TM run on tetragonal Cu₄PbSrO₄ (space group I-4m2, #119) (remark: doubtful: the cell isn't fully relaxed) finished: hole mass (harmonic mean over directions) = 0.783 m_e, energy of mixing from SrCu2O2 and PbCu2O2 in the I41/amd structure = -10.94 meV/atom
optB88-vdW run on monoclinic NbOFBr₂ (space group C2, #5) finished: hole mass (harmonic mean over directions) = 1.526 m_e
PBEsol run on Ba2Sr2AsSbBr2 (space group P2/m) (remark: doubtful) finished: hole mass (harmonic mean over directions) = 0.511 m_e
SG4 run on tetragonal AlAgSiS₄ (space group I-4, #82) finished: hole mass (harmonic mean over directions) = 0.991 m_e
PBEsol run on monoclinic FrBr₂ (space group C2/m, #12) finished: hole mass (harmonic mean over directions) = 0.909 m_e, shear modulus (Hill average) = 4.32 GPa, Young's modulus (Hill average) = 10.90 GPa, Poisson's ratio (Hill average) = 0.262, longitudinal speed of sound in a polycrystal = 1.682 km/s
PBEsol run on rhombohedral Cd₂YSbO₆ (space group R3, #146) finished: hole mass (harmonic mean over directions) = 2.817 m_e, shear modulus (Hill average) = 65.14 GPa, Young's modulus (Hill average) = 171.4 GPa, elastic constant C11 = 270.9 GPa, elastic constant C12 = 135.6 GPa
r2SCAN run on CaMgS2 (space group P4/mmm) finished: hole mass (harmonic mean over directions) = 0.497 m_e
r2SCAN run on HgZn3Te4 (space group Pmm2) finished: hole mass (harmonic mean over directions) = 0.198 m_e
rVV10 run on monoclinic CdPSeS₂ (space group C2/m, #12) finished: hole mass (harmonic mean over directions) = 0.807 m_e, shear modulus (Hill average) = 12.18 GPa, Young's modulus (Hill average) = 31.94 GPa, Poisson's ratio (Hill average) = 0.311
HLE17 run on YZnPS (space group R-3m) finished: hole mass (harmonic mean over directions) = 1.032 m_e
r2SCAN run on MgHgZn2S4 (space group I-42m) finished: hole mass (harmonic mean over directions) = 0.463 m_e
PBEsol run on triclinic AlInBeSe₃S (space group P1, #1) finished: hole mass (harmonic mean over directions) = 0.432 m_e, shear modulus (Hill average) = 25.90 GPa, Young's modulus (Hill average) = 65.43 GPa, highest zone-centre vibration of the computed cell = 520.2 cm⁻¹, energy of mixing from BeInAlSe4 and BeInAlS4 in the I-4 structure = 3.184 meV/atom, Poisson's ratio (Hill average) = 0.263
PBEsol+D3 run on monoclinic AuRb₄I₂Cl (space group P2/m, #10) (remark: doubtful) finished: hole mass (harmonic mean over directions) = 1.838 m_e
PBEsol run on monoclinic GaAlLu₂N₄ (space group C2/m, #12) finished: hole mass (harmonic mean over directions) = 0.441 m_e, shear modulus (Hill average) = 99.17 GPa, Young's modulus (Hill average) = 256.4 GPa, Poisson's ratio (Hill average) = 0.292, longitudinal speed of sound in a polycrystal = 5.965 km/s
r2SCAN run on rhombohedral BiKSSe (space group R3m, #160) (remark: doubtful) finished: hole mass (harmonic mean over directions) = 1.681 m_e
r2SCAN+rVV10 run on monoclinic Ga₂In₂Se₃Te (space group Cm, #8) finished: hole mass (harmonic mean over directions) = 0.236 m_e
TASK run on MgAsO3 (space group R-3) finished: hole mass (harmonic mean over directions) = 2.166 m_e
PBEsol run on tetragonal AlInB₂N₄ (space group I-42m, #121) (remark: doubtful) finished: hole mass (harmonic mean over directions) = 0.604 m_e
r2SCAN+D4 run on rhombohedral Bi₂CaSrBa₂Br₂ (space group R3m, #160) (remark: doubtful) finished: hole mass (harmonic mean over directions) = 3.266 m_e
r2SCAN+D3(BJ)-ATM run on tetragonal BiSbNb₂O₈ (space group I-4, #82) finished: hole mass (harmonic mean over directions) = 1.543 m_e, highest zone-centre vibration of the computed cell = 776.9 cm⁻¹
TPSS run on YPdAs (space group F-43m) (remark: doubtful: the gap is so narrow that the bands may be inverted) finished: hole mass (harmonic mean over directions) = 0.080 m_e
LDA run on Y2Si2Se7 (space group C2/m) (remark: doubtful: the gap is so narrow that the bands may be inverted) finished: hole mass (harmonic mean over directions) = 0.386 m_e
PBEsol run on tetragonal GaTlLi₂S₄ (space group I-4, #82) (remark: doubtful: two programs disagree under PBEsol) finished: hole mass (harmonic mean over directions) = 0.566 m_e
HSE06 run on CaSe3 (space group Cmcm) finished: hole mass (harmonic mean over directions) = 0.355 m_e
PBEsol run on CsSnO6I (space group P312) (remark: doubtful) finished: hole mass (harmonic mean over directions) = 3.790 m_e
r2SCAN run on monoclinic AlCdLiTe₃ (space group Cm, #8) (remark: doubtful) finished: hole mass (harmonic mean over directions) = 0.834 m_e
PBEsol run on FrRbAg2Te2 (space group P-3m1) finished: hole mass (harmonic mean over directions) = 0.104 m_e, shear modulus (Hill average) = 15.09 GPa, Young's modulus (Hill average) = 38.16 GPa, elastic constant C11 = 67.37 GPa, elastic constant C12 = 30.88 GPa
LDA run on CsLaTe2 (space group R3m) finished: hole mass (harmonic mean over directions) = 0.587 m_e
optB88-vdW run on orthorhombic Al₂GaYN₄ (space group Pmm2, #25) finished: hole mass (harmonic mean over directions) = 1.721 m_e
PBEsol run on CuAl3P2S2 (space group P-4m2) finished: hole mass (harmonic mean over directions) = 0.647 m_e, shear modulus (Hill average) = 39.41 GPa, Young's modulus (Hill average) = 103.0 GPa, elastic constant C11 = 155.9 GPa, elastic constant C12 = 42.56 GPa
r2SCAN run on monoclinic MgSr₅Se₄S₂ (space group C2/m, #12) finished: hole mass (harmonic mean over directions) = 0.493 m_e, highest zone-centre vibration of the computed cell = 239.2 cm⁻¹
r2SCAN run on rhombohedral Cu₃K₂RbAsP (space group R3m, #160) finished: hole mass (harmonic mean over directions) = 0.858 m_e, highest zone-centre vibration of the computed cell = 360.2 cm⁻¹, energy of mixing from RbK2Cu3As2 and RbK2Cu3P2 in the R-3m structure = 0.192 meV/atom